| formula | space group | system | functional | remark | result |
|---|---|---|---|---|---|
| 3C-silicon carbide | F-43m | Au(C), 1 × 10²⁰ cm⁻³ defects in the +2 charge state, 1 unpaired electron each, excluding scattering by free carriers | r²SCAN + T-matrix and Boltzmann transport | this method missed its lab check on dopants that give free carriers; leaves out scattering by the defect's spin or reorientation; may not be converged in the phonon mesh; rough, as its electronic state depends on the k-points; its structure depends on the supercell's size | κ_L (300 K, defect mass perturbation only) 164 W/m-K |
| non-crystalline In–Ga–Zn oxide with [In]:[Ga]:[Zn] = 4:1:1 | - | In atom (neighbours O at 2.11, 2.15, 2.25, 2.30 and 2.55 Å; H at 1.80 Å; nearest metal In at 3.15 Å; 1.8 Å from the defect) at an O vacancy holding one H (charge -1; as H on metal; the missing O was bonded to 4 In; nearest metals In at 1.9 Å, In at 1.9 Å, In at 2.2 Å, In at 2.7 Å and In at 3.9 Å) | HSE06 on r²SCAN geometries | such values missed their lab check, which had only other elements; a learned potential made the glass; it may ionize in a larger cell; metals trap two of the electrons, and in HSE06 such forms are almost never as stable as charge +1 | ¹¹⁵In nuclear quadrupole coupling constant (C_Q) -314 MHz; EFG tensor asymmetry 0.84 |
| hydroxylated α-Al2O3(0001) with a bridging OH density of 15.3 nm⁻² | - | band of the antisymmetric Al-O stretch of OH bonded to two Al (one mode per cell) at the reacting site after the step Ru(chd)(CO)3 → Ru(chd)(CO)2* + CO (chd = 1,3-cyclohexadiene), 1.4 nm² supercell | r²SCAN+rVV10 | the product may have lower forms; less sure, as it couples to atoms that were held | fraction of the band's vibrational character from the assigned motion 48 % |
| gas-phase ion-pair formation e⁻ + YCl2(NEt2) → YCl(NEt2)⁺ (rearranged) + Cl⁻ + e⁻ | - | - | PBE0-D3(BJ)//ωB97X-D3(BJ) | not checked against measurements | E_th (thermochemical, 0 K) 7.26 eV |
| initially bare Mo(100), then modified (added F: 7.6 per nm²) | - | recoil ejection of F from the surface, kick along the outward normal to the F atom, which has 2 F-Mo bonds to the surface and lies 0.01 Å below the highest atom, 0.79 nm² cell at 0 K | r²SCAN molecular dynamics | not checked against measurements; the fragment may still share charge with the slab where its flight was stopped | outward E_kin of F after escape (estimate for 6.058 eV recoil) 0.22 eV |
| loss of H from adsorbed AlH(N(CH3)3) to adsorbed Al(N(CH3)3) plus adsorbed H on NiAl(100) (Al termination) | - | - | harmonic transition-state theory on rev-vdW-DF2 | this method missed its lab check on barriers | log10 of the forward rate constant in s⁻¹ at 200 °C 10.3; log10 of the forward rate constant in s⁻¹ at 300 °C 10.9; log10 of the forward rate constant in s⁻¹ at 400 °C 11.2; log10 of the reverse rate coefficient in s⁻¹ per surface site at 300 °C, for unit coverages of the reacting species 7.4 |
| TiO2 (titanium dioxide) | I4_1/amd | cleavage fracture on (001) planes, O-terminated on both sides, anatase, cleavage through a 1.58 Å gap between atomic planes | DFT (r2SCAN) | on a k-mesh that may miss the band edges | theoretical band gap at a rigid opening of 1.05 Å 1.96 eV; theoretical band gap at a rigid opening of 1.4 Å 1.92 eV; theoretical band gap at a rigid opening of 1.9 Å 1.90 eV; theoretical band gap at a rigid opening of 2.6 Å 1.89 eV; theoretical band gap at a rigid opening of 3.6 Å 1.88 eV |
| periodic bulk crystal of CaO | Fm-3m | etch reaction CaO(s) + 2 CH3OH(g) → Ca(OCH3)2(g) + H2O(g) | r²SCAN+rVV10 | - | overall ΔE per removed atom 2.77 eV |
| an O vacancy with added 2 H near the interface of amorphous Al2O3 on ZnO(11-20) | - | 0.5 Å into the ZnO from interface 1 | hybrid DFT (HSE06) | one site in one model; not checked against measurements | binding energy (positive if bound) relative to 2 separate atoms of interstitial H 5.5 Å into the ZnO (Fermi level at the CBM of ZnO) 2.99 eV |
| cubic gallium arsenide | - | Ir(Ga), charge +1, spin 1/2, about C3v symmetry, nucleus: As with 4 Ga at 2.45 to 2.46 Å, 6.22 Å from the atom with the most spin, mean of 3 alike | hybrid DFT (HSE06) | sensitive to the k-mesh | spin-up minus spin-down electron count in the atom's Voronoi cell 0.017 electrons; s-projected spin magnetization within the atom's PAW sphere 0.002 electrons; PAW-sphere p spin population of the atom 0.008 electrons |
| hydroxylated monoclinic HfO2(001) surface (7.6 bridging OH/nm²) | - | surface Hf atom (bonded to 6 O; 1.5 Å below the adsorbate-free surface's top heavy atom) beside reacted Zr(NMe2)4 (turned into C8H26N4Zr (with H2 from the slab, on O)), adsorbate coverage of 0.95 per nm² | HSE06 ΔSCF on r²SCAN+rVV10 geometries | its lab check passed, but had no case like this; other products may be lower; less sure for a transition metal in a compound | hafnium 4f7/2 core-electron binding energy shift (ΔCEBE) from the same level in the substrate -0.32 eV |
| HfC (hafnium carbide) | Fm-3m | solute Cr atoms, chemical-potential range limited by precipitation of the pure elements or by vacancies forming spontaneously, without other compounds as competing phases | DFT (r2SCAN) | not checked against measurements | activation energy for interstitial diffusion at equilibrium under Hf-rich conditions, referenced to the most stable site 5.99 eV; activation energy for interstitial diffusion at equilibrium under C-rich conditions, referenced to the most stable site 7.43 eV |
| A-lanthana | - | nearest-neighbor Al(La)–H(i) pair, charge -1, Cs symmetry, local vibrational mode: the 2nd highest of 7 | DFT (r2SCAN) | - | KE(defect H)/KE(mode) 0.93; angle between the c axis and the displacement of the defect H atom 67 deg |
| non-crystalline In-Ga oxide of metal composition In:Ga = 2:1 | - | Ga atom (bonded to 5 O; 3.73 Å from the defect) at interstitial H (charge -1; as a hydroxyl; nearest metals Ga at 2.5 Å, In at 2.6 Å, In at 2.7 Å, Ga at 2.8 Å and In at 3.5 Å) | LAK on r²SCAN geometries | such values missed their lab check; a learned potential made the glass; it may ionize in a larger cell; metals trap two of the electrons, and in HSE06 such forms are almost never as stable as charge +1; the sign means little, as η is near 1 | ⁷¹Ga NMR quadrupolar coupling parameter C_Q -10.2 MHz |
| BN | - | recoiling B atom, hexagonal BN structure, bonded to 3 N, 192-atom cell at 0 K, at r2SCAN+rVV10's lattice, kicked along [0.37 -1 0.63 0.62], 58° from pointing at a bonded neighbour, on a line that passes 0.6 Å from the N atom 4.1 Å ahead, one trajectory after a recoil of 39.1 eV | HSE06 on r²SCAN geometries | not checked against measurements | trajectory maximum of E_pot − E_pot(perfect crystal) 32.56 eV |
| gaseous RhCp(vtms) | - | name: (cyclopentadienyl)(vinyltrimethylsilane)rhodium | ωB97M-V without VV10//ωB97X-D3(BJ) | not checked against measurements | rotationally averaged electronic polarisability in the static limit 25.7 Å^3 |
| gaseous GaCl3(NCMe) | - | name: (acetonitrile)trichlorogallium | binary-encounter-Bethe (BEB) theory on G0W0 levels//ωB97X-D3(BJ) | this method missed its lab check | total electron-impact ionization cross section at the peak 19.2 Å² |
| HCO on Ru(0001) with 2.9 TMM nm⁻² preadsorbed | - | 1.02 nm² cell, tmm: trimethylenemethane | rev-vdW-DF2 | this method missed its lab check on clean surfaces; an adsorbed state may be short-lived | formation energy E_f with respect to gaseous CH4, H2O and H2 1.41 eV; change in E_ads with respect to the pristine surface (positive = less strongly bound) 0.27 eV |
| wz-AlN with Zr and compensating vacancies on 6.25% and 2.08% of the cation lattice sites, respectively | - | (0001) film, -2% biaxial strain, Al44Zr3N48 SQS cell, homogeneous polarization switching via the h-BN-like structure | r²SCAN+rVV10 | - | saddle-point volume per cation site 18.84 Å^3; ratio of lattice constants c/a at the transition state 1.481; theoretical bandgap (at the transition state) 2.85 eV |
| beta-Ga2O3 | C2/m | W on Ga's site, charge +1, spin 1, on the Ga site with 6 O at a mean 2.00 Å, about C1 symmetry, nucleus: Ga with 4 O at 1.83 to 1.85 Å, 3.38 Å from the atom with the most spin | r²SCAN on HSE06 geometries | - | ⁶⁹Ga quadrupole coupling constant 15.2 MHz; spin-up minus spin-down electron count in the atom's Voronoi cell 0.007 electrons |
| the first transition state in the aqueous cleavage of the Si-O bond of Si(OSiH3)2(OH)-OH (a cluster model of SiO2) by H2F3⁻ | - | 3 further explicit waters, etchant at 1 mol/L, associative path; at this point: Si-F forms and H transfer | B3LYP-D4/C-PCM | - | distance between the central Si and the leaving O 1.698 Å; unsigned wavenumber of the imaginary mode 136 1/cm; r(Si–F, forming) 2.154 Å; forming bond–leaving group bond angle 179 deg |
| TiN(001)/a-HfO2/TiN(001) MIM structure with 5.2 added oxygen atoms per nm² | - | N atom (bonded to 5 Ti at 2.06 to 2.10 Å; 3.0 Å from the defect's centre; 4.3 Å into the electrode from the electrode's other outer plane) at an N vacancy (4.3 Å into the electrode from the electrode's outer plane) in a stack | PBEsol ΔSCF on r²SCAN geometries | atoms' shifts narrowly missed their lab check; one small model of the interface; the stack has a lower, rebuilt form; includes a wider rearrangement of the stack | Fermi-level-referenced N 1s binding energy (calibrated with one measured line) 396.88 eV; N 1s XPS peak shift on the binding-energy scale, measured from the mean position inside the defect-free electrode -0.62 eV; N 1s binding energy shift due to initial-state effects, relative to the line averaged over the electrode interior before the defect is introduced -0.52 eV; N 1s CLS, final-state part (ref. electrode interior mean, no defect) -0.10 eV |
| amorphous Ga-Zn oxide (Ga:Zn = 1:5) | - | Ga atom (bonded to 5 O; to 4 O without the defect; 3.82 Å from the defect) at an O vacancy (charge +2; the missing O was bonded to 1 Ga and 3 Zn; nearest metals Ga at 2.0 Å, Zn at 2.1 Å, Zn at 2.6 Å, Zn at 2.7 Å and Ga at 3.2 Å) | DFT (r2SCAN) | not checked against measurements; a learned potential made the glass; without the cell's charged background, about 0.2 eV higher per unit of positive charge; with the core hole its sign may differ | initial-state Ga 1s core-level shift (CLS) from the mean Ga binding energy in the defect-free film 0.26 eV; initial-state Ga 1s core-level binding energy shift relative to the same atom in the defect-free structure 0.17 eV |
| regular Si-N bond close to the interface between nitrided SiO2 and polar-face 4H-SiC | - | 0.3 Å into the amorphous SiO2 from interface 1, the Si face, (0001), of 4H-SiC against nitrided SiO2, total charge 0, reaction: among the atoms of Si-N + HCl, a step that breaks Si-C and Cl-H and forms Si-Cl, Si-C and N-H | r²SCAN+rVV10 | one path at one site in one model; the reactants have a lower arrangement; not checked against measurements | energy of the initial state with respect to the neutral site plus free HCl 1.57 eV |
| SiH3SiH2SiH2 on Ru/Si-terminated RuSi(110) (CsCl type) with 7.2 Cl/nm² precoverage | - | 0.97 nm² surface supercell | RPBE//rev-vdW-DF2 | the same calculation in rev-vdW-DF2 missed its lab check on clean surfaces; the surface itself rearranges; the layer rearranges into a higher form than its reference, and a lower one may exist | ΔE_f [SiH4(g)/H2(g) reference] 0.99 eV |
| wet-etch step in which H3PO4 and H3O⁺ in water jointly break the Si-O bond of the SiO2 cluster model SiF3-OSi(OH)3 | - | 1 M pre-complexed etchant, +3 explicit H2O, associative route | LC-ωPBE-D3(BJ)/SMD//B3LYP-D4 | this method missed its lab check | ΔG(separated reactants → reactant complex) at 25 °C 31.0 kJ mol⁻¹; relative free energy ΔG of the adduct IM1 at 25 °C (separated reactants taken as zero) 25.9 kJ mol⁻¹; ΔG of TS2 vs. separated reactants (Si–O formation, 25 °C) 43.8 kJ mol⁻¹; Gibbs free energy of the third intermediate (adduct) relative to the separated reactants at 25 °C 49.3 kJ mol⁻¹; ΔG‡ of TS4 (Si–O bond scission) measured from the separated reactants at 25 °C 58.4 kJ mol⁻¹ |
| silicon (amorphous, hydrogenated, 10 at.% H, cell formula H12Si108) | - | reaction Si-H + CH3OH → Si-OCH3 + H2 of one molecule with one Si-H bond, low-product site with a 1.49 Å Si–H bond, target Si bound to 1 H and 3 Si, leaving H bound to 1 Si | rev-vdW-DF2 on r²SCAN+rVV10 geometries | not checked against measurements; a learned potential made the glass; some cells of the glass have a lower form | ΔE(free molecule + empty glass → pre-reaction complex) -0.13 eV |
| reconstructed clean β-Si3N4(0001) | - | one impact of a neutral 5 eV Cl atom, projectile launched perpendicular to the surface, aimed to miss nitrogen 0.8 Å deep by 1.78 Å and silicon 1.9 Å deep by 0.46 Å, 0 K substrate, depths taken from the highest host atom, negative above it | r²SCAN molecular dynamics | the total energy wasn't well conserved; one trajectory, not a mean | E_k(slab) after 80.2 fs 1.38 eV; E_k(slab) after 97.5 fs 2.31 eV; E_k(slab) after 115 fs 2.71 eV; E_k(slab) after 136.6 fs 2.68 eV; E_k(slab) after 189.9 fs 2.21 eV; E_k(slab) after 232 fs 1.43 eV |
| low-density amorphous InGaZnO4 (5.24 g/cm³) | - | O atom (neighbours In at 2.11 Å (which has 6 O), In at 2.16 Å (5 O), In at 2.17 Å (6 O), In at 2.37 Å (6 O)), non-defective cell, melt-quench realization 8, spectrum broadened by 1 eV, photon energies calibrated using the experimental ZnO peak | r²SCAN with half a core hole | such values missed their lab check; a learned potential made the glass | photon energy at which the O K-edge absorption cross section first reaches 0.25 Mb 531.35 eV; centre of gravity of the oxygen K-edge X-ray absorption spectrum over 528–548 eV 538.36 eV; oxygen K-edge absorption peak energy (1st of 3 peaks) 533.6 eV; O K-edge absorption peak energy (2nd of 3 peaks) 539.5 eV; O K-edge photoabsorption peak location (no. 3 of 3) 545.6 eV |
| gaseous SnCl2(NH3) | - | name: amminedichlorotin | G0W0@ωB97X-D3(BJ)//ωB97X-D3(BJ) | not checked against measurements | negative of the energy of occupied level 2 relative to vacuum, counted from the highest, degenerate levels grouped 10.7 eV; negative of the energy of occupied level 3 relative to vacuum, counted from the highest, degenerate levels grouped 11.1 eV; negative of the energy of occupied level 4 relative to vacuum, counted from the highest, degenerate levels grouped 11.5 eV; negative of the energy of occupied level 5 relative to vacuum, counted from the highest, degenerate levels grouped 12.1 eV; negative of the energy of occupied level 6 relative to vacuum, counted from the highest, degenerate levels grouped 13.1 eV; negative of the energy of occupied level 7 relative to vacuum, counted from the highest, degenerate levels grouped 15.9 eV |
| intermediate in the aqueous oxidation of the Ge-Ge bond of Ge(OGeH3)2(GeH3)-GeH3 (a cluster model of germanium under its native oxide) by HO2⁻ | - | 3 further explicit waters, etchant at 1 mol/L, multistep oxidation; at this point: adduct | ωB97M-V/SMD//B3LYP-D4 | - | Wiberg bond index of the Ge–Ge bond to the leaving group 0.91; IAO net charge q(Ge) of the central atom 0.90 e; IAO atomic charge on the departing Ge atom 0.23 e |
| a-AlF3 | - | ligand transfer F* + TiCl4 → Cl* + TiFCl3, which hands Cl to a top Al atom (originally bonded to 5 F), surface unit cell of 1.39 nm² | RPBE//r²SCAN+rVV10 | not checked against measurements; one site of one small amorphous model | ΔE_ads before reaction (negative if bound) 0.09 eV; energy change of reaction, separated reactants to products after desorption 0.08 eV; energy change from the separated reactants to the products as adsorbed, desorption not included 0.48 eV; ΔE_des of the gaseous product -0.41 eV |